First-principles data

When LaWB4 (No. 55) is calculated with r2SCAN, the K/μ is 1.14, the speed of longitudinal sound waves is 7.08 km s⁻¹, the vt is 4.50 km s⁻¹, the vm is 4.95 km s⁻¹, the characteristic Debye temperature Θ is 651 K and the κL,min is 1.7 W/m-K.